strontium metavanadate in C2/m, No. 12 (+2.4% biaxial strain in the (010) plane, other dimensions held) was studied in r2SCAN, where its mean distance to the nearest neighbour equals 1.798 Å and its longest distance from Sr to its first shell of neighbours equals 2.523 Å. MgMnNi4Au2N2 in I4/mmm, No. 139 (-3% biaxial strain in the (100) plane, other dimensions held) was studied in r2SCAN (remark: not the ground state), where its mean distance to the nearest neighbour equals 2.042 Å, its shortest distance from N to its first shell of neighbours equals 1.869 Å and its longest distance from N to its first shell of neighbours equals 2.027 Å. LiAgGa2S4 in I-4, No. 82 (on the lattice of LiAgGa2Se4) was studied in r2SCAN, where its mean distance to the nearest neighbour equals 2.435 Å and its mean distance from the S site to its 4 nearest neighbours equals 2.516 Å. ordered Sn0.2Si0.3Ge0.5 in R3m, No. 160 (+2.25% shear strain between [0001] and [1-100]) was studied in r2SCAN, where its mean distance to the nearest neighbour equals 2.442 Å, its shortest distance from Ge to its first shell of neighbours equals 2.386 Å and its longest distance from Ge to its first shell of neighbours equals 2.650 Å. SrLa2S2H4 in I4/mmm, No. 139 (on the lattice of SrAc2S2H4) was studied in HSE06, where its mean distance to the nearest neighbour equals 2.662 Å and its mean distance from the La site to its 4 nearest neighbours equals 2.620 Å. Within r2SCAN, alpha-silicon nitride (+2.25% shear strain between [0001] and [11-20]) is found to have a mean distance to the nearest neighbour of 1.727 Å, a shortest distance from Si to its first shell of neighbours of 1.714 Å and a longest distance from Si to its first shell of neighbours of 1.754 Å. B8 barium oxide (-3% biaxial strain in the (11-20) plane, other dimensions held) was studied in HSE06, where its mean distance to the nearest neighbour equals 2.658 Å, its shortest distance from O to its first shell of neighbours equals 2.658 Å and its longest distance from O to its first shell of neighbours equals 2.692 Å. CaC2-type barium peroxide (+3% shear strain between [001] and [110]) was studied in HSE06, where its mean distance to the nearest neighbour equals 1.878 Å, its shortest distance from Ba to its first shell of neighbours equals 2.696 Å and its longest distance from Ba to its first shell of neighbours equals 2.793 Å. strontium aluminum tantalate in I4/m, No. 87 (on the lattice of Sr2AlBiO6) was studied in PBEsol, where its mean distance to the nearest neighbour equals 2.121 Å and its mean distance from the Ta site to its 6 nearest neighbours equals 2.006 Å. cesium orthovanadate in Imm2, No. 44 (on the lattice of Tl3VO4) was studied in r2SCAN, where its mean distance to the nearest neighbour equals 2.083 Å and its mean distance from the Cs site to its first shell of neighbours equals 2.827 Å. MgAu5As in P4/mmm, No. 123 (on the lattice of MgPt5As) was studied in r2SCAN, where its mean distance to the nearest neighbour equals 2.621 Å and its mean distance from the Au site to its first shell of neighbours equals 2.779 Å. MgCdZn3Se5 in R3m (on the lattice of MgCdZn3S5) was studied in r2SCAN, where its mean distance to the nearest neighbour equals 2.373 Å and its mean distance from the Se site to its 4 nearest neighbours equals 2.403 Å. Within r2SCAN, ordered AlP0.25As0.5Sb0.25 in I-4, No. 82 (on the lattice of Ga4PAs2Sb) is found to have a mean distance to the nearest neighbour of 2.441 Å and a mean distance from the Al site to its 4 nearest neighbours of 2.483 Å. Y2Ag2Ga in Cmmm, No. 65 (on the lattice of Y2Cu2Ga) was studied in r2SCAN, where its mean distance to the nearest neighbour equals 2.710 Å and its mean distance from the Ag site to its 9 nearest neighbours equals 2.863 Å. Within PBEsol, mercuric oxide in P63mc, No. 186 (on the lattice of CdO) is found to have a mean distance to the nearest neighbour of 2.171 Å and a mean distance from the Hg site to its 4 nearest neighbours of 2.198 Å. HfV2C2N in P3m1, No. 156 (on the lattice of HfTi2C2N) was studied in r2SCAN, where its mean distance to the nearest neighbour equals 2.161 Å and its mean distance from the V site to its 6 nearest neighbours equals 2.186 Å. sphalerite zinc telluride (+1.6% uniaxial strain along [111], other dimensions held) was studied in r2SCAN, where its mean distance to the nearest neighbour equals 2.658 Å, its shortest distance from Te to its first shell of neighbours equals 2.658 Å and its longest distance from Te to its first shell of neighbours equals 2.673 Å. Within r2SCAN, Fe2Co3Pd in P4mm, No. 99 (on the lattice of Fe2Co3Ni) is found to have a mean distance to the nearest neighbour of 2.438 Å and a mean distance from the Pd site to its 12 nearest neighbours of 2.573 Å. ordered Cd0.4Zn0.6Se0.6Te0.4 in R3m, No. 160 (+1% biaxial strain in the (11-20) plane, other dimensions held) was studied in r2SCAN, where its mean distance to the nearest neighbour equals 2.571 Å, its shortest distance from Te to its first shell of neighbours equals 2.638 Å and its longest distance from Te to its first shell of neighbours equals 2.823 Å. Within r2SCAN, Pb3MgGeTe5 in R3m (on the lattice of Pb3MgSnTe5) is found to have a mean distance to the nearest neighbour of 3.116 Å and a mean distance from the Ge site to its 6 nearest neighbours of 3.079 Å. Within HSE06, CaMnSe2O8 in C2/m, No. 12 (on the lattice of CaMnS2O8) is found to have a mean distance to the nearest neighbour of 1.723 Å and a mean distance from the Se site to its 4 nearest neighbours of 1.627 Å. Within r2SCAN, Ga5P4Sb in R3m (on the lattice of In5P4Sb) is found to have a mean distance to the nearest neighbour of 2.552 Å and a mean distance from the Ga site to its 4 nearest neighbours of 2.616 Å. half-Heusler HfPtGe (+3.6% uniaxial strain along [001], other dimensions held) was studied in r2SCAN, where its mean distance to the nearest neighbour equals 2.690 Å, its shortest distance from Pt to its first shell of neighbours equals 2.690 Å and its longest distance from Pt to its first shell of neighbours equals 2.690 Å. Within r2SCAN, Cd2Mn5Te7 in R3m, No. 160 (on the lattice of Cd2Zn5Te7) is found to have a mean distance to the nearest neighbour of 2.689 Å and a mean distance from the Mn site to its 4 nearest neighbours of 2.685 Å. Sc4Zr2Al2ON in I4/mmm (on the lattice of Sc4Zr2In2ON) was studied in PBEsol, where its mean distance to the nearest neighbour equals 2.377 Å and its mean distance from the Al site to its 12 nearest neighbours equals 3.126 Å. Within r2SCAN, Sr2AlAsO6 in Fm-3m (+2% uniaxial strain along [111], other dimensions held) is found to have a mean distance to the nearest neighbour of 2.027 Å, a shortest distance from Sr to its first shell of neighbours of 2.667 Å and a longest distance from Sr to its first shell of neighbours of 2.710 Å. PbCdSn2Te4 in P2/m (-2.4% uniaxial strain along [001], other dimensions held) was studied in r2SCAN, where its mean distance to the nearest neighbour equals 3.093 Å, its shortest distance from Te to its first shell of neighbours equals 3.046 Å and its longest distance from Te to its first shell of neighbours equals 3.205 Å. Within r2SCAN, ordered Sn0.25Si0.75 in P-6m2, No. 187 (+1% uniaxial strain along [0001], other dimensions held) is found to have a mean distance to the nearest neighbour of 2.431 Å, a shortest distance from Sn to its first shell of neighbours of 2.535 Å and a longest distance from Sn to its first shell of neighbours of 2.626 Å. SrZn2Al2 in I4/mmm, No. 139 (on the lattice of LaZn2Al2) was studied in r2SCAN, where its mean distance to the nearest neighbour equals 2.686 Å and its mean distance from the Sr site to its 16 nearest neighbours equals 3.359 Å. VPt in Pm-3m, No. 221 (on the lattice of VRu) was studied in r2SCAN, where its mean distance to the nearest neighbour equals 2.586 Å and its mean distance from the Pt site to its 8 nearest neighbours equals 2.586 Å. PtSSe in R-3m, No. 166 (+5.4% shear strain between [1-100] and [0001]) was studied in r2SCAN+D3(BJ), where its mean distance to the nearest neighbour equals 2.435 Å, its shortest distance from S to its first shell of neighbours equals 2.409 Å and its longest distance from S to its first shell of neighbours equals 2.412 Å. Within HSE06, ordered Cd0.25Hg0.25Zn0.5S in I-4, No. 82 (on the lattice of CdHgZn2Se4) is found to have a mean distance to the nearest neighbour of 2.521 Å and a mean distance from the S site to its 4 nearest neighbours of 2.569 Å.